Calculated properties

When a Ru_V center in C15 Laves phase TaV2 (1 in 16) is calculated with DFT-PBEsol, the density of states N(E) averaged over approximately E_F ± 0.4 eV is 1.070 states/eV per atom. We ran DFT-PBEsol on BaGa2Ge2(100) surface (I4/mmm, No. 139) (8.9 Å film) and found that its surface energy γ is 0.60 J m⁻².